DFT results

Σ9 (221)[1-10] symmetric tilt grain boundary in diamond-cubic Ge
functional: DFT-HSE06
remark: from thin grains and few k-points, so it can be tenths of an eV off
calculated energy gap: 1.05 eV
highest occupied level relative to the bulk valence band maximum: -0.10 eV
lowest empty level relative to the bottom of the bulk conduction band: 0.23 eV

[Ru(H2O)6]²⁺(aq) + C2H3N3(aq) ⇌ [Ru(C2H3N3)(H2O)5]²⁺(aq) + H2O, ligand, in any protonation state: 1,2,4-triazole
functional: r²SCAN-D4/SMD//B3LYP-D4 with no outer waters
remark: the same calculation in ωB97M-V/SMD missed its lab check; the method's mean absolute error on like measurements is 8.8 log units
log₁₀ K_bind (25 °C): 10.6

Ti (single atom) / free-standing 1L h-BN with tetravacancy (1 B + 3 adjacent atoms missing)
functional: rev-vdW-DF2 on r²SCAN+rVV10 geometries
remark: the same calculation in r2SCAN+rVV10 missed its lab check; the top is a crossing of two electronic states
energy at the penetration transition state, referenced to the free atom: -3.13 eV
energy difference between the penetration transition state and an adatom on the pristine sheet, positive if the transition state is higher: -2.22 eV

freestanding (10-10)-oriented film of wurtzite AlN (P63mc, 6 cation layers thick), clean surface, 3×2 supercell
functional: r²SCAN+rVV10
remark: not checked against measurements
surface stress along the 9.30 Å cell edge (tensile positive): -2.75 N/m
surface stress f⊥ (perpendicular to the 9.30 Å cell edge, positive for tension): -1.04 N/m
unsigned shear surface stress along the cell's 9.30 Å side: 0.00 N/m

wurtzite AlN with Zn on 16.7% of the cation sites and Ti on 16.7% of the cation sites, (0001) film at +3% biaxial strain, one quasi-random Al32Zn8Ti8N48 cell, single domain
functional: DFT (LDA)
remark: the same calculation in r2SCAN+rVV10 missed its lab check
d33,f along the film normal: 16.00 pm/V

gas-phase dissociative ionization e⁻ + BMe2(NMe2) → BMe2⁺ + NMe2 + 2 e⁻
functional: PBE0-D3(BJ)//ωB97X-D3(BJ)
remark: not checked against measurements
thermodynamic energy threshold E_thr at 0 K: 11.16 eV

perovskite-phase KTaO3, (001) film at +1% biaxial strain, space group Amm2
functional: r²SCAN+rVV10
remark: not checked against measurements
effective number of nearest neighbors around Ta: 5.9
max. Ta displacement from ideal site: 0.08 Å
max. O displacement from ideal site: 0.01 Å

tetragonal lead titanate, zinc on the lead site, each chemical potential set to the energy per atom of the pure element
functional: DFT-HSE06
remark: not checked against measurements
ΔHf (EF = E_VBM + Eg/2): 0.18 eV
stable charge state q at midgap EF: 0.00 e
E_form at the VBM (q = 0): 0.18 eV

the reactant complex of the gas-phase reaction WCl5 + Si(OH)(OSiH3)3 → W(OH)Cl4 + SiCl(OSiH3)3, doublet; second reactant: a molecular model of a lone silanol; surface modeled: silica
functional: ωB97X-D3(BJ)
W–Cl distance (bond broken in the reaction): 2.34 Å
Mayer bond order (MBO) of the W–Cl bond cleaved during the reaction: 0.95
Si–O distance (bond broken in the reaction): 1.69 Å
Mayer bond order (MBO) of the Si–O bond cleaved during the reaction: 0.95
d(W–O) for the bond formed by the reaction: 2.18 Å
tungsten-oxygen bond order from Mayer analysis for the bond that the reaction forms: 0.39

TaNiB [Cmcm, orthorhombic], r2SCAN-optimized geometry with lattice parameters c < a < b
functional: HSE06 + Boltzmann transport with a constant mean free path
remark: the same calculation in r2SCAN missed its lab check; so anisotropic that a polycrystal's value can lie far from the mean
effective carrier density derived from the magnitude of the averaged Hall coefficient at 295 K: 2.16 ×10²² cm⁻³
295 K Hall mobility per nm of MFP: 1.53 cm²/Vs

HfO2 in the monoclinic P21/c phase, in-plane lattice fixed to the polar phase's (001) plane at +2% biaxial strain, most stable orientation of this phase
functional: DFT-PBEsol
remark: not checked against measurements
⟨ε^S⟩, static relative permittivity: 18.2
εzz(0) at fixed strain, z along the film normal, long and twofold axes perpendicular to z: 20.9
orientationally averaged ε∞: 4.93
minimum principal value of the static relative permittivity tensor at fixed strain: 15.2
second-largest principal static permittivity at constant strain: 18.3
ε_max^S (static, largest principal value): 21.0

LuNiP [P6_3/mmc, hexagonal], r2SCAN-optimized geometry
functional: r²SCAN + Boltzmann transport with a constant relaxation time
remark: this method missed its lab check on Hall coefficients for a constant mean free path
ordinary low-field Hall coefficient RH for B ∥ a at 295 K (negative for electrons): -1.36 ×10⁻¹⁰ m³/C
RH (ordinary, B → 0, B ∥ c, T = 295 K, negative if electron-like): 9.15 ×10⁻¹⁰ m³/C
orientationally averaged weak-field ordinary Hall coefficient at 295 K: 2.14 ×10⁻¹⁰ m³/C